With DFT (r2SCAN), we obtain for O2SrZn (#62) a wavenumber of the most intense Raman band of 408 1/cm, a percent area of the most intense Raman band of 22, a Raman efficiency (strongest line) of 27 ×10⁻⁹ per cm per sr, a summed Raman efficiency ΣS_i (all peaks) of 120 ×10⁻⁹ per cm per sr and a directionally averaged high-frequency permittivity of 3.88. Calculations on Mn3SnO8 (P63mc) with r2SCAN+U and HSE06 yield a high-frequency relative permittivity of 5.63, an ionic dielectric constant of 7.32, an index of refraction of 2.37, a birefringence Δn of 0.437, a sub-bandgap reflectance of 0.166 and a clamped-ion polarisability of 19.1 Å³ per formula unit. Calculations on Ca3S8Sr3Ti (#166) (calculated at 300 K) with r2SCAN+rVV10 yield a κ_L of 3.9 W/m-K, an isotopically pure lattice thermal conductivity of 3.9 W/m-K, a polycrystalline lattice thermal conductivity (100 nm grain size) of 2.4 W/m-K, a lattice thermal diffusivity of 2.6 mm²/s, a volumetric heat capacity at constant volume of 1.51 MJ/(m³ K) and a heat-capacity-weighted anharmonic linewidth (% of frequency) of 1.6. Calculations on rock-salt NTi (#225) with DFT (r2SCAN) yield a mean onsite force constant of the titanium atoms of 197 N/m and a mean onsite force constant of the nitrogen atoms of 240 N/m.